First-principles data

formula & symmetry & functional & bulk elastic modulus [GPa] \\
\hline
Th2Cu & I4/mcm & r²SCAN & 75 \\
rhombohedral Al2Li3 & R-3m & r²SCAN & 40 \\
tetragonal PdSO4 & P42/m & r²SCAN & 34 \\
ScMg7 & I4/mmm & r²SCAN & 42 \\
hexagonal Al3CuTb3Ge2 & P-62m & r²SCAN & 90 \\
tetragonal CoGdC & P42/mmc & r²SCAN & 130 \\
monoclinic Ga3IrHf2 & Cm & r²SCAN & 150 \\
Sr2Zn4AlGe3 & P-4m2 & r²SCAN & 65 \\
YRh2B2 & Fddd & r²SCAN & 185 \\
orthorhombic AlIrLa & Pnma & r²SCAN & 102 \\
orthorhombic Ag5Mg7La & Imm2 & r²SCAN & 60 \\
orthorhombic Nb8BaO14 & Pbam & r²SCAN & 192 \\
monoclinic Ga3InAu2Ca2 & Cm & r²SCAN & 71 \\
hexagonal AlNiNd & P-62m & r²SCAN & 88 \\
cubic Pt2NiS4 & Fd-3m & r²SCAN & 133 \\
Ti6TaMo2 & C2/m & r²SCAN & 142 \\
orthorhombic PdZnMgO4 & Imma & r²SCAN & 161 \\
tetragonal Ni2TbSi2 & I4/mmm & r²SCAN & 147 \\
monoclinic C12H8CuN8NiO4 & C2/c & r2SCAN+rVV10 & 23 \\
hexagonal Sn4Pd6Ca & P-6m2 & r²SCAN & 118 \\
Ca4YMg5 & P4/mmm & r²SCAN & 29 \\
triclinic FeTeCl7 & P1 & r2SCAN+U+rVV10 & 12 \\
tetragonal Zn4Pd5Ti & P4/mmm & r²SCAN & 162 \\
cubic Ir2TiMg & Fm-3m & r²SCAN & 215 \\
trigonal Ta2ScSr3O9 & P-3m1 & r²SCAN & 177 \\
trigonal CaGe2 & P-3m1 & r²SCAN & 57 \\
Mn2Au3 & I4/mmm & r²SCAN & 127 \\
Ti3N2S & P63/mmc & r²SCAN & 225 \\
tetragonal Pd3CaGe & P4mm & r²SCAN & 107 \\
tetragonal AuPt3Ni2 & P4/mmm & r²SCAN & 219 \\
monoclinic MnCs2P2Se6 & P21/c & r2SCAN+rVV10 & 19 \\
tetragonal MnScGe & P4/nmm & r²SCAN & 88 \\